Within HSE06 hybrid DFT, LaGa₂Ge₂ in P-3m1 (remark: doubtful: it includes the strain energy of another functional's geometry) is found to have a formation energy per atom of -0.48 eV atom⁻¹.

Within rVV10, Hf6In2N in P-3m1 is found to have a formation energy per atom of -0.46 eV atom⁻¹.